Computed values

Within r2SCAN, Pa₂ThLa₃N₆ (C2/m, No. 12) is found to have a reflectance (450 nm) of 16 %, a reflectance (550 nm) of 32 %, a reflectance (633 nm) of 38 % and a reflectance (650 nm) of 40 %. Within r2SCAN, CuNi₂Hf₂ (Immm, No. 71) is found to have a reflectance (450 nm) of 55 %, a reflectance (550 nm) of 53 %, a reflectance (633 nm) of 58 % and a reflectance (650 nm) of 59 %. GaNi₄Y (Cmmm, No. 65) was studied in r2SCAN, where its reflectance (450 nm) equals 56 %, its reflectance (550 nm) equals 63 %, its reflectance (633 nm) equals 63 % and its reflectance (650 nm) equals 63 %. Within r2SCAN, Pt₂NiTi (P4/mmm, No. 123) is found to have a reflectance (450 nm) of 68 %, a reflectance (550 nm) of 64 %, a reflectance (633 nm) of 63 % and a reflectance (650 nm) of 64 %. Within r2SCAN, Ga₂ZnY₃ (P3̄m1, No. 164) is found to have a reflectance (450 nm) of 60 %, a reflectance (550 nm) of 58 %, a reflectance (633 nm) of 58 % and a reflectance (650 nm) of 59 %. Within r2SCAN+rVV10, ScRb₂Se₃ (Cmcm, No. 63) is found to have a reflectance (450 nm) of 13 %, a reflectance (550 nm) of 27 %, a reflectance (633 nm) of 36 % and a reflectance (650 nm) of 37 %. Within r2SCAN, SnNbRu₂ (I4/mmm, No. 139) is found to have a reflectance (450 nm) of 61 %, a reflectance (550 nm) of 57 %, a reflectance (633 nm) of 53 % and a reflectance (650 nm) of 53 %. Within r2SCAN+rVV10, BiSn₂Au (Cmcm, No. 63) is found to have a reflectance (450 nm) of 73 %, a reflectance (550 nm) of 76 %, a reflectance (633 nm) of 74 % and a reflectance (650 nm) of 74 %. Within r2SCAN, IrRh₃V₁₂ (Pmmm, No. 47) is found to have a reflectance (450 nm) of 63 %, a reflectance (550 nm) of 65 %, a reflectance (633 nm) of 70 % and a reflectance (650 nm) of 70 %. Within r2SCAN, AgCu₃ (P6₃/mmc, No. 194) is found to have a reflectance (450 nm) of 60 %, a reflectance (550 nm) of 68 %, a reflectance (633 nm) of 69 % and a reflectance (650 nm) of 70 %. Rh₂MnY (Fm3̄m, No. 225) was studied in r2SCAN, where its reflectance (450 nm) equals 46 %, its reflectance (550 nm) equals 51 %, its reflectance (633 nm) equals 57 % and its reflectance (650 nm) equals 58 %. ZnCu₄S₄ (I4̄2m, No. 121) was studied in r2SCAN, where its reflectance (450 nm) equals 18 %, its reflectance (550 nm) equals 11 %, its reflectance (633 nm) equals 1 % and its reflectance (650 nm) equals 1 %. Within r2SCAN, Zn₂Pd₈Si (Immm, No. 71) is found to have a reflectance (450 nm) of 56 %, a reflectance (550 nm) of 61 %, a reflectance (633 nm) of 64 % and a reflectance (650 nm) of 65 %. La2Pt6GeB (I4mm) was studied in r2SCAN, where its reflectance (450 nm) equals 51 %, its reflectance (550 nm) equals 53 %, its reflectance (633 nm) equals 60 % and its reflectance (650 nm) equals 62 %. Within r2SCAN, PtAg2Au4 (C2/m) is found to have a reflectance (450 nm) of 53 %, a reflectance (550 nm) of 62 %, a reflectance (633 nm) of 67 % and a reflectance (650 nm) of 68 %. BiSn₂Ag (R3̄m, No. 166) was studied in r2SCAN+rVV10, where its reflectance (450 nm) equals 78 %, its reflectance (550 nm) equals 85 %, its reflectance (633 nm) equals 86 % and its reflectance (650 nm) equals 86 %.